Calculated properties

Q: What does HISS give for the S(C)–V(C) pair in 4H-SiC (on the hexagonal site of C and the quasi-cubic site of C, net spin 1 μB at charge +3 and 0 μB at charge +2) (remark: the pair isn't bound at some charges)?
A: The ΔQ (+3/+2) is 1.62 amu^½ Å and the largest atom displacement on changing charge state, +3/+2 is 0.16 angstrom.

Task: estimate the LAK with a full core hole on r2SCAN geometries result for an O atom (of a hydroxyl; neighbours Ga at 1.89 Å (which has 4 O), Ga at 1.92 Å (4 O); H at 0.972 Å; 0.97 Å from the defect) at interstitial H (charge +1; as a hydroxyl; nearest metals Ga at 2.4 Å, Ga at 2.5 Å, Ga at 2.9 Å, Ga at 3.1 Å and Zn at 3.3 Å) in a-Ga-Zn-O (cation ratio Ga:Zn = 5:1) (remark: such values missed their lab check; a learned potential made the glass).
Answer: O K-edge onset energy relative to that of the same atom in the defect-free cell 2.05 eV and O K-edge XANES centroid shift (same atom, with defect minus without) 0.95 eV

Q: What does r2SCAN-D4/SMD//B3LYP-D4 give for the aqueous cleavage of the Si-N bond of SiF3-N(SiH3)2 (a cluster model of silicon nitride) by acid hydrolysis with H3O⁺ (4 further explicit waters, etchant at 1 mol/L, associative path) (remark: this method missed its lab check; probably too high, as the hydronium must stay beside the bond; ωB97M-V's Si-N barriers are far below those from measured etch rates)?
A: The largest free energy barrier at 25 °C measured from the reactants or any preceding minimum is 45.2 kJ/mol and the log10 of the reaction rate per bond in 1/s from the Eyring equation at 25 °C with 1 M etchant is 4.9.

Task: estimate the r2SCAN+rVV10 result for the reaction O-H* + TaF5 → O-TaF4* + HF (first ligand exchange) on α-Al2O3(0001) bearing 15.3 bridging OH per nm² (hydroxylated) (1.37 nm² cell).
Answer: zero-point energy correction to the activation barrier from the adsorbed state -0.05 eV, zero-point vibrational energy (ZPVE) correction to the transition state energy with respect to the isolated reactants -0.02 eV and vibrational zero-point energy of the separated products relative to the separated reactants -0.06 eV

Task: estimate the RPBE on r2SCAN+rVV10 geometries result for a short-circuited RuO2(100)/Hf0.5Zr0.5O2(001)/RuO2(100) capacitor with a polar Pca2_1 film and O-terminated electrodes (8 cation planes thick, ordered alloy, rutile RuO2 strained to fit the film, abrupt single-domain model, polarization counted from cubic fluorite, with 1/2 H added for each outermost cation at its top interface, polarized away from the top interface) (remark: not checked against measurements; sensitive to spin; sensitive to spin in the reference capacitor; the reference film became distorted at an interface).
Answer: Φn(top interface) − Φn(stoichiometric top interface) -0.56 eV

Task: estimate the LAK on r2SCAN geometries result for an In atom (with a share of the trapped electrons; neighbours O at 2.19, 2.20 and 2.46 Å; nearest metal In at 3.01 Å; 2.85 Å from the defect) at interstitial H (charge -1; as a hydroxyl; nearest metals Ga at 2.5 Å, Ga at 2.6 Å, In at 2.9 Å, In at 3.1 Å and Ga at 3.3 Å) in a-In-Ga-O (cation ratio In:Ga = 1:2) (remark: such values missed their lab check, which had only other elements; a learned potential made the glass; it may ionize in a larger cell; metals trap two of the electrons, and in HSE06 such forms are almost never as stable as charge +1).
Answer: indium-115 quadrupolar coupling C_Q 300 MHz and electric-field-gradient (EFG) asymmetry η 0.33

Task: estimate the HSE06 ΔSCF on r2SCAN geometries result for the Be(Ga)–Se(As) pair in zinc-blende GaAs [F-43m] (charge 0, atom: Se with 1 Be at 2.39 Å and 3 Ga at 2.55 Å, part of the defect) (remark: such values missed their lab check, which had only other elements; one k-point can split like atoms by about 0.3 eV).
Answer: Se 3d core-level shift with respect to Se_As in the +1 charge state -0.33 eV

Task: estimate the binary-encounter-Bethe (BEB) theory on Hartree-Fock orbitals with an ωB97M-V threshold result for gaseous Hf(GeH3)(NMe2)3 (name: tris(dimethylamido)(germyl)hafnium) (remark: not checked against measurements).
Answer: Maxwellian electron-impact ionization rate coefficient at Te = 2 eV 1.6e-15 m³/s, Maxwellian electron-impact ionization rate coefficient at Te = 3 eV 9.7e-15 m³/s, Maxwellian electron-impact ionization rate coefficient at Te = 5 eV 5.3e-14 m³/s and Maxwellian electron-impact ionization rate coefficient at Te = 10 eV 2.4e-13 m³/s

Task: estimate the r2SCAN result for cubic Co [Fm-3m] (in tension along [110], other stresses relaxed) (remark: the same calculation in PBEsol missed its lab check; in PBEsol an instability sets in before the peak).
Answer: theoretical tensile strength, taken at the first true-stress peak 10.9 GPa

Task: estimate the LDA result for rock salt Zn0.67Mg0.33O with La on 4.17% of the cation sites and compensating vacancies on 2.08% of the cation sites (stress-free, one quasi-random Zn29Mg16La2O48 cell) (remark: the same calculation in r2SCAN+rVV10 missed its lab check).
Answer: energy difference from the wurtzite phase, E − E_wurtzite 58.1 meV per formula unit

Task: estimate the rev-vdW-DF2 result for the reaction CH3OH* → CH3* + OH* on Ru(10-15) precovered with 2.4 Me-amd per nm² (1.69 nm² cell, Me-amd: N,N'-dimethylacetamidinate).
Answer: breaking C-O bond distance at the TS 2.12 angstrom, magnitude of the TS imaginary frequency with the slab atoms held fixed 423 cm^-1, Q_ads^TS (Bader, net) -0.38 e and ZPVE correction to the forward barrier height -0.16 eV

Task: estimate the HISS result for a Si dangling bond (backed by three N) with added O near the interface of Si3N4 on the polar faces of GaN (1.0 Å into the amorphous Si3N4 from interface 2, the N face, (000-1), of GaN against Si3N4) (remark: one site in one model; the site was built around H, so may be tight; a lower structure may be missing; the passivant also bonds to other atoms; not checked against measurements).
Answer: binding energy of O relative to a free O atom (positive if bound), charge state 0 before and after binding 5.30 eV, binding energy of O relative to a free O atom (positive if bound), charge state -1 before and after binding 8.02 eV and O binding energy relative to the gas-phase atom (positive when bound, electron chemical potential at the GaN CBM) 8.02 eV